Calculated properties

At the GGA-PBE level, Ti2PbSrO6 (No. 225) shows an a-axis length of 7.911 Å, a crystallographic density D_x of 6.527 g/cm^3, a mean distance to the closest neighbouring atom of 2.142 Å, a shortest O–X distance (X in the first shell) of 1.978 Å and a longest center-to-vertex distance in the O coordination polyhedron of 1.978 Å.
According to GGA-PBEsol, W2NbTa2C5 (No. 166) (-1.5% biaxial strain in the (0001) plane) has an a-axis length of 3.067 Å, a cell length c of 38.65 Å, a crystallographic density D_x of 13.96 g/cm^3, a mean distance to the closest neighbouring atom of 2.177 Å, a shortest C–X distance (X in the first shell) of 2.151 Å and a longest center-to-vertex distance in the C coordination polyhedron of 2.214 Å.